PBE0@PBE gives SnO2 (tin dioxide) (P6_422, hexagonal) a calculated band gap of 4.43 eV. In the lab, SnO2 (P42/mnm) shows a band gap of 3.5 eV (approximate).
DFT (PBEsol) gives Al1 Ga1 S3 (C2/m, monoclinic) a volume of 19.1 Å³/atom.